Calculated properties

* CaZnPH in P63mc: MS-B86bl mean electron mass 0.40 m_e
* Zr4Nb5 in P-3m1, on the lattice of Ta4Nb5: SG4 density of states within about 0.2 eV of the Fermi level 1.711 states/eV per atom
* wadsleyite (Mg2SiO4), at 10 GPa: DFT-r2SCAN onset of strong absorption (10 per μm) 7.640 eV, reflectance at 589 nm 6.325 %, refractive index at 589 nm 1.672, extinction coefficient at 589 nm 0.000, refractive index at 193 nm 1.882, extinction coefficient at 193 nm 0.034; vs expt.: Mg2SiO4 (β, Imma) at ambient pressure: refractive index 1.702 (polycrystal, at 589 nm, mean index, very fine-grained pseudo-isotropic sample)
* TlFeSe2 in C2/m: HSE03 (remark: not the ground state; doubtful: this method may have relaxed the cell to another structure than the given one) density of states within about 0.2 eV of the Fermi level 0.290 states/eV per atom
* Mg3RuAu2 in P4/mmm: DFT-r2SCAN theoretical band gap 0.00 eV
* CoNiCl6 in P-31m: rev-vdW-DF2 lattice constant a 5.884 Å, lattice constant c 5.641 Å, density 3.243 g/cm³, mean distance to the nearest neighbour 2.244 Å
* VPtS3Se in P3m1, spins alternating (10-10) planes: HSE06+D3(BJ) theoretical band gap 0.00 eV
* Mg4SiGe3P2As6 in P1: DFT-r2SCAN longest distance from As to its first shell of neighbours 2.636 Å